[r²SCAN+SOC] MgCu2In(110) surface (No. 225), slab thickness = 11.1 Å: density of states within about 0.2 eV of the Fermi level = 0.285 states/eV per atom
[PET-MAD-S 1.6 (machine-learned potential)] Sc6RuBi2 (No. 189), neutral Bi vacancy defect (Vac_Bi), 27-atom simulation cell, with respect to the elemental phases: defect formation energy = 3.5 eV
[optPBE-vdW] FeCo4 (No. 187), Pd atom occupying a Co lattice site (Pd_Co) (site 1 of 5), 12.5% Pd doping: density of states within about 0.4 eV of the Fermi level = 1.230 states/eV per atom, spin polarisation near the Fermi level = -33.75 %, net spin moment of the cell = 16.09 μB, largest spin moment on one atom = 2.532 μB
[HISS] InSn (No. 59): density of states within about 0.2 eV of the Fermi level = 0.396 states/eV per atom, mean Fermi velocity = 12.58 10⁵ m/s
[HLE17] MnIrCl6 (No. 5): largest spin moment on one atom = 4.369 μB
[PBEsol] AgAl3In2Se8 (P-4): hole mass (harmonic mean over directions) = 0.893 m_e, shear modulus (Hill average) = 17.06 GPa, Young's modulus (Hill average) = 43.74 GPa, highest zone-centre vibration of the computed cell = 386.7 cm⁻¹, energy of mixing from AgIn5Se8 and AgAl5Se8 in the P-42m structure = -1.829 meV/atom, Poisson's ratio (Hill average) = 0.282
[PBEsol] CaSb (No. 194): energy of formation = -0.9 eV per atom
[PBEsol] Y3PtGa3 (P-1), neutral H interstitial, 28-atom cell, from the pure elements: defect formation energy = -0.8 eV
[r2SCAN] LiBaBi(11-20) surface (No. 194), slab thickness = 7.5 Å: calculated band gap = 0.3 eV
[HSE06] Y3CuAl3Si2 (No. 157), Ga atom occupying an Al lattice site (Ga_Al), 1/9 substitution (remark: doubtful: it includes the strain energy of another functional's geometry): substitution energy = 0.0 eV
[r2SCAN] Hf3Zr3In (P63/m), Ti substituting for Zr, 1 in 12: substitution energy = 0.3 eV
[r2SCAN] Cu2HgSiSe4 (Pmn21), Bi substituting for Cu, 1 in 8 (remark: doubtful: the result may have an error that comes from the set-up or the analysis): mean distance from the doped site to its 4 nearest neighbours = 2.888 Å
[PBEsol] Mg4RuRhIrAu (P2/m): energy of formation = -0.2 eV per atom
[HSE06] InGaZnO4 (R3m): calculated widest gap near the Fermi level = 3.019 eV, calculated gap between filled and empty levels = 3.019 eV [measured: InGaZnO4 (R-3m): band gap = 3.5 eV (single crystal)]
[r2SCAN] Sc2AgAl2 (P4/mbm), neutral Al interstitial, 30-atom cell: largest shift of a host atom = 1.219 Å
[r2SCAN] KRbCdCl2Br2 (No. 63): volume = 33 Å³ per atom
[HSE06] Ti4Mo3Al9 (No. 123): density of states within about 0.4 eV of the Fermi level = 0.444 states/eV per atom
[HSE06] double perovskite LiLa2NbO6: volume = 13 Å³ per atom
[rVV10] SnPt3SSe7 (No. 156): density of states within about 0.4 eV of the Fermi level = 0.237 states/eV per atom
[r2SCAN] VW3N4(100) surface (No. 44), slab thickness = 7.1 Å: mean distance to the nearest neighbour = 2.077 Å, distance between the film's outermost nuclei = 5.499 Å, shortest distance between two atoms = 2.018 Å
[HSE06] CoPdNi2 (No. 119) (remark: doubtful: it includes the strain energy of another functional's geometry): energy of formation = -0.1 eV per atom
[PBEsol] LiMnBO3 (P-6), neutral F interstitial, 36-atom cell (remark: not the ground state; doubtful): calculated widest gap near the Fermi level = 0.297 eV
[PBEsol] HgZn2O3 (No. 43): bulk modulus = 123 GPa
[PBEsol] Na5NpO6 (No. 12), neutral Np on the Na site (Np_Na) (site 2 of 3), 36-atom simulation cell, with respect to the elemental phases: defect formation energy = -3.8 eV